Simulation summary

Calculations on TaW2B2 (P4/mbm, tetragonal) with LAK yield an electronic density of states near the Fermi level (within about 0.2 eV) of 0.432 states/eV per atom.
With HSE06, we obtain for Si5C3 (R3m, rhombohedral) (uniaxial strain ∥ [0001]: +1%) an electronic density of states near the Fermi level (within about 0.2 eV) of 0.147 states/eV per atom, a strain energy per atom of 1.791 meV/atom and a σ (uniaxial, tension positive) of 4.378 GPa.
With HSE06, we obtain for Zn4CuIrSi2 (P-6m2, hexagonal) an electronic density of states near the Fermi level (within about 0.2 eV) of 0.238 states/eV per atom.
Calculations on GaIn2Zr (I4/mmm, tetragonal) (under an applied pressure of 0.5 GPa) with HSE06 yield an electronic density of states near the Fermi level (within about 0.2 eV) of 0.257 states/eV per atom and a mean magnitude of the group velocity on the Fermi surface of 8.449 10⁵ m/s.
With MS-B86bl, we obtain for Lu4CS2 (Cmmm, orthorhombic) an electronic density of states near the Fermi level (within about 0.2 eV) of 0.378 states/eV per atom.
With LDA, we obtain for Zr3AuAl3Si2 (P-62m) an electronic density of states near the Fermi level (within about 0.2 eV) of 0.619 states/eV per atom.
With PBEsol, we obtain for Mn3Si (Pm-3n) (on the lattice of Mo3Si) an electronic density of states near the Fermi level (within about 0.2 eV) of 1.975 states/eV per atom, a near-E_F spin polarization of 3.68 % and a largest atomic spin magnetic moment of 2.455 μ_B. Measurements on unstrained Mn3Si (DO3, Fm-3m) find an ordered moment of 0.19 μB (for Mn, A,C site).
With PBEsol, we obtain for Mg2NiRh (P4/mmm, tetragonal) an electronic density of states near the Fermi level (within about 0.2 eV) of 0.409 states/eV per atom, a mean magnitude of the group velocity on the Fermi surface of 5.078 10⁵ m/s, a G_Hill of 60.81 GPa, a VRH-averaged elastic modulus E of 154.8 GPa, a second-order elastic constant C11 of 203.8 GPa and a second-order elastic constant C12 of 47.38 GPa.
With SCAN, we obtain for TiNbZn2 (P4/mmm) (+1% uniaxial strain along [100]) an electronic density of states near the Fermi level (within about 0.2 eV) of 0.605 states/eV per atom and a mean magnitude of the group velocity on the Fermi surface of 4.248 10⁵ m/s.
With rVV10, we obtain for ZrPt2S3Se3 (P3m1, trigonal) (under an applied pressure of 2 GPa) an electronic density of states near the Fermi level (within about 0.2 eV) of 0.128 states/eV per atom.
Calculations on AuGeAs2 (C2/m, monoclinic) (under an applied pressure of 10 GPa) with HISS+SOC yield an electronic density of states near the Fermi level (within about 0.2 eV) of 0.230 states/eV per atom and a mean magnitude of the group velocity on the Fermi surface of 11.24 10⁵ m/s.
With PBEsol, we obtain for In3CuCo (P3m1, trigonal) an electronic density of states near the Fermi level (within about 0.2 eV) of 0.379 states/eV per atom, a G_Hill of 48.45 GPa, a VRH-averaged elastic modulus E of 125.5 GPa, a second-order elastic constant C11 of 157.1 GPa, a second-order elastic constant C12 of 79.12 GPa and a second-order elastic constant C13 of 61.17 GPa.
With TM, we obtain for Zr2Si3C4Ge (I-4m2, tetragonal) an electronic density of states near the Fermi level (within about 0.2 eV) of 0.161 states/eV per atom.
Calculations on ZnCaSr (P4/nmm, tetragonal) with PBEsol yield an electronic density of states near the Fermi level (within about 0.2 eV) of 1.211 states/eV per atom, a G_Hill of 8.63 GPa, a VRH-averaged elastic modulus E of 23.01 GPa, a second-order elastic constant C11 of 29.04 GPa, a second-order elastic constant C12 of 21.86 GPa and a second-order elastic constant C13 of 16.58 GPa.
With r2SCAN+SOC, we obtain for Pt2AuCu5 (I4/mmm) an electronic density of states near the Fermi level (within about 0.2 eV) of 0.348 states/eV per atom.
With optPBE-vdW, we obtain for SnCuHf (P4/nmm, tetragonal) an electronic density of states near the Fermi level (within about 0.2 eV) of 0.400 states/eV per atom.
Calculations on Ru3Ir (Cmmm, orthorhombic) with HSE06 yield an electronic density of states near the Fermi level (within about 0.2 eV) of 0.668 states/eV per atom and a mean magnitude of the group velocity on the Fermi surface of 8.278 10⁵ m/s.
Calculations on VInO2 (R-3m, rhombohedral) with r2SCAN yield an electronic density of states near the Fermi level (within about 0.2 eV) of 0.523 states/eV per atom, a mean magnitude of the group velocity on the Fermi surface of 1.920 10⁵ m/s, a near-E_F spin polarization of 77.97 % and a largest atomic spin magnetic moment of 1.551 μ_B.
With HSE06, we obtain for InScMgSi (Pmmm, orthorhombic) an electronic density of states near the Fermi level (within about 0.2 eV) of 0.375 states/eV per atom, a mean magnitude of the group velocity on the Fermi surface of 6.931 10⁵ m/s, a G_Hill of 34.26 GPa, a VRH-averaged elastic modulus E of 88.29 GPa, a ν_VRH of 0.288 and a speed of sound (longitudinal, polycrystalline) of 5.056 km/s.
With LDA+SOC, we obtain for Ru2LaAs2 (I4/mmm, tetragonal) an electronic density of states near the Fermi level (within about 0.2 eV) of 0.549 states/eV per atom.
With LDA, we obtain for InGaSbN (P4/nmm) an electronic density of states near the Fermi level (within about 0.2 eV) of 0.245 states/eV per atom.
With MS-PBEl, we obtain for PtGdMgGe2 (I-4m2, tetragonal) an electronic density of states near the Fermi level (within about 0.2 eV) of 0.222 states/eV per atom, a near-E_F spin polarization of -16.61 % and a largest atomic spin magnetic moment of 6.882 μ_B.
With LDA, we obtain for NiPd2Sc3 (P4/mmm, tetragonal) an electronic density of states near the Fermi level (within about 0.2 eV) of 0.656 states/eV per atom.
Calculations on GaCoBa2 (R3m, rhombohedral) with r2SCAN yield an electronic density of states near the Fermi level (within about 0.2 eV) of 1.192 states/eV per atom.